DFT results

compound	theory	remark	result
2L-Mn(OH)$_2$	r2SCAN+rVV10	-	work of separation W$_{sep}$ 0.578 J m⁻²; interlayer shear stiffness 58.3 GPa/nm; vertical gap between the layers' outermost atomic centres 0.523 Å
R-3m Bi(01-12) on Cmc21 Si2N2O(010)	r2SCAN+rVV10	this method failed a lab check: work of separation	W$_{sep}$ 0.74 J m⁻²
Fm-3m Ag(111) on Pm-3m LaAlO3(110)	r2SCAN+rVV10	this method failed a lab check: work of separation	W$_{sep}$ 0.83 J m⁻²
aluminum (111) on top of titanium digermanide (111)	r2SCAN+rVV10	-	W$_{sep}$ 1.61 J m⁻²; closest atomic contact across the interface 2.41 Å; Φ(Al) − Φ(TiGe$_2$) -0.31 eV
Ca$_3$SnO (110) on top of InGaP$_2$ (100) [zincblende (110)]	r2SCAN+rVV10	-	W$_{sep}$ 1.43 J m⁻²; closest atomic contact across the interface 2.72 Å; interface dipole potential step ΔV -2.76 eV
interface between aluminum (001) and molybdenum dioxide (100) (tugarinovite structure)	r2SCAN+rVV10	this method failed its lab check	W$_{sep}$ 2.05 J m⁻²; W$_{adh}$ (upper limit 2 × metal surface energy) 2.05 J m⁻²; contact angle 44 degrees
hafnium disilicide (021) on top of aluminum arsenide (110)	r2SCAN+rVV10	this method failed a lab check: work of separation	W$_{sep}$ 1.17 J m⁻²
Ga(010) on ZrSiO4(101) (zircon structure)	r2SCAN+rVV10	this method failed a lab check: a work of adhesion's change between two substrates	W$_{sep}$ 1.07 J m⁻²; W$_{adh}$ (upper limit 2 × metal surface energy) 1.07 J m⁻²; contact angle 101 degrees